Computed values

free-standing Hf0.5Zr0.5O2 slab (parent phase: monoclinic P21/c, orientation: (-111), cation layers: 6), Hf and Zr in alternate planes, with 2 H2O taken up on each face, doped with 1 Ti for Hf per 44 Å² cell, dopants in the middle layers
functional: r²SCAN+rVV10
remark: not checked against measurements
E_sol (from rutile TiO2, releasing m-HfO2): 0.346 eV per Ti

free-standing HfO2 slab (parent phase: monoclinic P21/c, orientation: (-111), cation layers: 6), with 2 H2O taken up on each face, doped with 1 Ti for Hf per 44 Å² cell, dopants in the outermost cation layer
functional: one-shot HSE06 on r²SCAN+rVV10 orbitals and geometries
remark: not checked against measurements
E_sol (from rutile TiO2, releasing m-HfO2): 0.264 eV per Ti